DFT results

Pd7Cu (Fm-3m), Fe substituting for Cu, 1 in 4; HSE03 (remark: doubtful); density of states N(E) averaged over approximately E$_{F}$ ± 0.4 eV: 0.613 states/eV per atom; net spin magnetization integrated over the cell: 15.33 μB
tetragonal Nb-Rh-Zn compound Nb$_{2}$Rh$_{3}$Zn (P4/mmm), V$_\text{Nb}^{0}$, 24-atom cell, from the pure elements; r²SCAN; E$_{f}$: 2.02 eV
tetragonal Fe-Pt compound FePt$_{4}$ (I4/m), (110) face, 13.0 Å film; TASK; workfunction: 4.83 eV
CdHg2Se2Te (Cmc21), (110) surface, 6.6 Å film; sX-LDA (remark: doubtful: it includes the strain energy of another functional's geometry); γ$_{surf}$: 0.30 J/m2